Simulation summary

Formula & Case & Functional & Remark & Result \\
\hline
amorphous mixed oxide of indium, gallium and zinc in the atomic proportions 3:2:1 & O atom (neighbours Zn at 1.99 Å (which has 4 O), In at 2.16 Å (5 O), In at 2.17 Å (6 O), In at 2.46 Å (3 O); 2.4 Å from the defect) at an O vacancy (charge 0; the missing O was bonded to 3 In and 1 Ga; nearest metals In at 1.4 Å, Ga at 2.1 Å, In at 2.3 Å, In at 2.6 Å and Zn at 3.3 Å) & HSE06 on r²SCAN geometries & such values missed their lab check; a learned potential made the glass; it may ionize in a larger cell; the sign means little, as η is near 1 & ¹⁷O quadrupolar coupling constant C_Q 2.47 MHz; asymmetry parameter of the nuclear quadrupole interaction 0.91 \\
glassy In₂O₃ & O atom (bonded to 4 In at 2.12 to 2.52 Å), non-defective cell, melt-quench realization 4 & HSE06 on r²SCAN geometries & such values missed their lab check; a learned potential made the glass & ¹⁷O quadrupolar coupling constant C_Q -3.79 MHz \\